Calculated properties

According to r2SCAN+rVV10//rev-vdW-DF2, cyclo[CH₂CH₂CH₂CH₂CHCH]* + * → cyclo[CH₂CH₂CH₂CHCHCH]* + H* over Ru(101̄1) (remark: not checked against measurements) has a reaction energy (each species adsorbed separately) of -0.68 eV.
According to r2SCAN on r2SCAN+rVV10 geometries, the reaction Si-N + H2O → Si-OH + H-N of one molecule with one Si-N bond in amorphous Si₄O₅N₂ network (at one 1.73 Å bond picked as typical, with the attacked Si bonded to 2 O and 2 N, and the leaving N to 3 Si at angles of 107° and 129° to the bond) (remark: the same calculation in r2SCAN+rVV10 missed its lab check on reaction energies; a learned potential made the glass; the attacked bond doesn't fully break) has a reaction energy (from the free gas and the empty glass, negative if favourable) of 0.98 eV.